HSE06+SOC run on Rb5InPb8 in #166, holes in the valence band finished: highest power factor over relaxation time (300 K) = 22 ×10¹⁰ W/(m K² s), highest power factor over relaxation time (600 K) = 39 ×10¹⁰ W/(m K² s), highest power factor over relaxation time (900 K) = 43 ×10¹⁰ W/(m K² s)